Simulation summary

* Sr2SnPbO6 (Fm-3m, cubic): r2SCAN conduction-band effective mass 0.14 m_0
* TaMoCo4 (F-43m, cubic): PBE+rVV10L computed VBM–CBM gap 0.0 eV